Q: What does r²SCAN give for an unsupported (100) film with a thickness of 1.1 nm, made of Mo (space group Im-3m, No. 229) (7 atomic layers, with 10.1 N atoms/nm² adsorbed in an ordered layer on the top face, in a competing spin state with moments of up to 0.51 μB that sum to 0.81 μB) (remark: magnetic here, unlike the bulk, perhaps spuriously)?
A: The relative energy per cell of 8 atoms (reference spin state: largest moment 0.49 μB, sum of moments 0.55 μB) is 0.002 eV.

Q: What does PBEsol on rescaled r²SCAN geometries give for a free-standing [110] nanowire (d = 0.57 nm) of RuAl (space group Pm-3m, No. 221) (8 atoms per repeat, as Al4Ru4, in a competing spin state with moments of up to 0.15 μB that sum to 0.46 μB) (remark: functionals differ widely on its moments; its moments gain little, and may vanish with more k-points)?
A: The relative energy per cell of 8 atoms (reference spin state: largest moment 0.06 μB, sum of moments 0.2 μB) is 0.003 eV.